Zn4Be6Ge3Si7N20 (P2_1) / HSE06 hybrid DFT / magnetization M: 0.00 μB per atom
RhTaO4 (Cmm2) / r2SCAN meta-GGA / magnetization M: 0.00 μB per atom
Sc3Hf5N8 (R-3m) / r2SCAN meta-GGA / magnetization M: 0.00 μB per atom
Mg8Ni7RuRh8In8 (F-43m) / r2SCAN meta-GGA / magnetization M: 0.00 μB per atom
Gd12YCu3O24 (P-1) / HSE06 hybrid DFT (remark: the magnetic order is undecided) / magnetization M: 0.00 μB per atom
CaInGaO4 (P4_122) / r2SCAN meta-GGA / magnetization M: 0.00 μB per atom
Li2ThI6 (P-31m) / r2SCAN+rVV10 / magnetization M: 0.00 μB per atom
Os2GaAl3 (C2) / r2SCAN+rVV10 / magnetization M: 0.00 μB per atom
KYSiS4 (P21) / r2SCAN+rVV10 / magnetization M: 0.00 μB per atom
WTc2Si (Cm) / r2SCAN meta-GGA / magnetization M: 0.00 μB per atom
2H-molybdenum(IV) selenide / r2SCAN meta-GGA / magnetization M: 0.00 μB per atom
Li8P2Se (Immm) / HSE06 hybrid DFT / magnetization M: 0.00 μB per atom
In3Ga27Sn2O48 (P1) / r2SCANh / magnetization M: 0.00 μB per atom
TiNb10VB24 (P-6m2) / r2SCAN meta-GGA / magnetization M: 0.00 μB per atom
bismuth sulphide (Ia-3) / r2SCAN+rVV10 / magnetization M: 0.00 μB per atom
KIr4Al3Sn (P4/nmm) / r2SCAN+rVV10 / magnetization M: 0.00 μB per atom